Computed values

crystal & symmetry & case & theory & formation energy (E$_{F}$ = E$_{g}$/2) [eV] \\
\hline
Sb$_{2}$S$_{3}$ & #12 & Sn atom occupying a Sb lattice site, 4i site, fractional coordinates 0.13, 0, 0.49, growth regime where this defect forms most readily & r2SCAN+rVV10 with HSE06 band edges & 0.74 \\